Sc$_{5}$YGaN$_{7}$ in R3m; DFT-r2SCAN; density: 4.918 g/cm³; mean distance to the nearest neighbour: 2.250 Å; lattice constant a: 3.213 Å; lattice constant c: 54.53 Å; mean distance from the Y site to its 6 nearest neighbours: 2.351 Å
Sr$_{2}$MgBr$_{6}$ in C2/m; HSE06+D3(BJ); theoretical smallest direct gap: 4.516 eV
vacancy-ordered double perovskite Rb$_{2}$SeBr$_{6}$, +1.2% strain applied along the [111] axis; DFT-PBEsol; volume: 32.1 Å³/atom
La$_{2}$Ni$_{3}$MnGa$_{4}$ in P$\bar{4}$m2; DFT-PBEsol; volume: 17.2 Å³/atom